First-principles data

When BaMnPtO6 (space group No. 149) is calculated with r2SCAN, the phonon free energy F_ph(50 K) is 66 meV per atom, the phonon free energy F_ph(100 K) is 64 meV per atom, the phonon free energy F_ph(200 K) is 54 meV per atom, the phonon free energy F_ph(298 K) is 36 meV per atom, the phonon free energy F_ph(600 K) is -54 meV per atom and the phonon free energy F_ph(1000 K) is -228 meV per atom.
When Ge2V2O7 (space group No. 15) is calculated with r2SCAN+U, the phonon free energy F_ph(50 K) is 76 meV per atom, the phonon free energy F_ph(100 K) is 75 meV per atom, the phonon free energy F_ph(200 K) is 66 meV per atom, the phonon free energy F_ph(298 K) is 51 meV per atom, the phonon free energy F_ph(600 K) is -30 meV per atom and the phonon free energy F_ph(1000 K) is -191 meV per atom.
We ran r2SCAN on half-Heusler MgCuSn and found that its phonon free energy F_ph(50 K) is 29 meV per atom, its phonon free energy F_ph(100 K) is 25 meV per atom, its phonon free energy F_ph(200 K) is 6 meV per atom, its phonon free energy F_ph(298 K) is -25 meV per atom, its phonon free energy F_ph(600 K) is -162 meV per atom and its phonon free energy F_ph(1000 K) is -403 meV per atom.
When PrCo(CN)6 (space group No. 194) is calculated with r2SCAN, the phonon free energy F_ph(50 K) is 108 meV per atom, the phonon free energy F_ph(100 K) is 105 meV per atom, the phonon free energy F_ph(200 K) is 94 meV per atom, the phonon free energy F_ph(298 K) is 76 meV per atom, the phonon free energy F_ph(600 K) is -12 meV per atom and the phonon free energy F_ph(1000 K) is -178 meV per atom.
When C10H20CaN2O8S2 (space group No. 2) is calculated with r2SCAN+rVV10, the phonon free energy F_ph(50 K) is 211 meV per atom, the phonon free energy F_ph(100 K) is 210 meV per atom, the phonon free energy F_ph(200 K) is 204 meV per atom, the phonon free energy F_ph(298 K) is 195 meV per atom, the phonon free energy F_ph(600 K) is 147 meV per atom and the phonon free energy F_ph(1000 K) is 46 meV per atom.
When NaNdS2 (space group No. 166) is calculated with r2SCAN, the phonon free energy F_ph(50 K) is 31 meV per atom, the phonon free energy F_ph(100 K) is 27 meV per atom, the phonon free energy F_ph(200 K) is 9 meV per atom, the phonon free energy F_ph(298 K) is -20 meV per atom, the phonon free energy F_ph(600 K) is -153 meV per atom and the phonon free energy F_ph(1000 K) is -388 meV per atom.
We ran r2SCAN on ZnAlCrS4 (space group No. 74) and found that its phonon free energy F_ph(50 K) is 48 meV per atom, its phonon free energy F_ph(100 K) is 46 meV per atom, its phonon free energy F_ph(200 K) is 35 meV per atom, its phonon free energy F_ph(298 K) is 15 meV per atom, its phonon free energy F_ph(600 K) is -87 meV per atom and its phonon free energy F_ph(1000 K) is -279 meV per atom.
When Li2MnSiO4 (space group Pc) is calculated with r2SCAN+U, the phonon free energy F_ph(50 K) is 82 meV per atom, the phonon free energy F_ph(100 K) is 81 meV per atom, the phonon free energy F_ph(200 K) is 75 meV per atom, the phonon free energy F_ph(298 K) is 62 meV per atom, the phonon free energy F_ph(600 K) is -9 meV per atom and the phonon free energy F_ph(1000 K) is -156 meV per atom.
We ran r2SCAN on Ca2VO3(AsO4) (space group No. 8) and found that its phonon free energy F_ph(50 K) is 72 meV per atom, its phonon free energy F_ph(100 K) is 70 meV per atom, its phonon free energy F_ph(200 K) is 60 meV per atom, its phonon free energy F_ph(298 K) is 43 meV per atom, its phonon free energy F_ph(600 K) is -45 meV per atom and its phonon free energy F_ph(1000 K) is -216 meV per atom.
When CrSnO2 (space group P63/mmc) is calculated with r2SCAN+U, the phonon free energy F_ph(50 K) is 60 meV per atom, the phonon free energy F_ph(100 K) is 58 meV per atom, the phonon free energy F_ph(200 K) is 47 meV per atom, the phonon free energy F_ph(298 K) is 29 meV per atom, the phonon free energy F_ph(600 K) is -64 meV per atom and the phonon free energy F_ph(1000 K) is -244 meV per atom.
We ran r2SCAN on Sr5V3O13 (space group P63/m) and found that its phonon free energy F_ph(50 K) is 63 meV per atom, its phonon free energy F_ph(100 K) is 60 meV per atom, its phonon free energy F_ph(200 K) is 48 meV per atom, its phonon free energy F_ph(298 K) is 27 meV per atom, its phonon free energy F_ph(600 K) is -73 meV per atom and its phonon free energy F_ph(1000 K) is -262 meV per atom.
We ran r2SCAN+U on Mg14NiMnO16 (space group No. 47) and found that its phonon free energy F_ph(50 K) is 72 meV per atom, its phonon free energy F_ph(100 K) is 71 meV per atom, its phonon free energy F_ph(200 K) is 67 meV per atom, its phonon free energy F_ph(298 K) is 56 meV per atom, its phonon free energy F_ph(600 K) is -14 meV per atom and its phonon free energy F_ph(1000 K) is -162 meV per atom.